Compound	Symmetry	System	Functional	Result
NbRh₃Al₂	P4/mmm	-	WC	density of states N(E) averaged over approximately EF ± 0.2 eV 0.347 states/eV per atom
B2 TiCo	Pm-3m	+6.75% shear strain between [001] and [110]	LDA	density of states N(E) averaged over approximately EF ± 0.2 eV 1.322 states/eV per atom; mean Fermi speed 3.211 10⁵ m/s; maximum atom-resolved spin moment 0.000 Bohr magnetons
NbTiN	P4/nmm	-	HSE12+SOC	density of states N(E) averaged over approximately EF ± 0.2 eV 0.288 states/eV per atom
BaZnGa	P-6m2	-	rSCAN	density of states N(E) averaged over approximately EF ± 0.2 eV 0.824 states/eV per atom; mean Fermi speed 4.054 10⁵ m/s
Ti₃Zr	Cmmm	constrained to the Sc₃Zr lattice	LDA (VWN)	density of states N(E) averaged over approximately EF ± 0.2 eV 2.433 states/eV per atom; mean Fermi speed 2.427 10⁵ m/s; maximum atom-resolved spin moment 0.000 Bohr magnetons
TiIrGe	P-6m2	-	PBEsol	density of states N(E) averaged over approximately EF ± 0.2 eV 0.650 states/eV per atom; mean Fermi speed 4.335 10⁵ m/s; GH 84.42 GPa; VRH-averaged elastic modulus E 223.6 GPa; elastic stiffness constant C11 390.6 GPa; elastic stiffness constant C12 236.7 GPa
WV₃C₄	P-6m2	constrained to the WMo₃C₄ lattice	r2SCAN+D3(BJ)-ATM	density of states N(E) averaged over approximately EF ± 0.2 eV 0.856 states/eV per atom
Sn₅C	I-4m2	-	optB88-vdW	density of states N(E) averaged over approximately EF ± 0.2 eV 0.337 states/eV per atom
L12 Pt3In	Pm-3m	-	r2SCAN+SOC	density of states N(E) averaged over approximately EF ± 0.2 eV 0.686 states/eV per atom; mean Fermi speed 3.602 10⁵ m/s
MoRu₃Si₂	P4/mmm	-	LDA	density of states N(E) averaged over approximately EF ± 0.2 eV 0.418 states/eV per atom
Ta₈Cu	I4/mmm	-	r2SCAN	density of states N(E) averaged over approximately EF ± 0.2 eV 0.861 states/eV per atom
NiAl	Pmmn	constrained to the NiSi lattice	PBEsol	density of states N(E) averaged over approximately EF ± 0.2 eV 0.554 states/eV per atom; mean Fermi speed 4.791 10⁵ m/s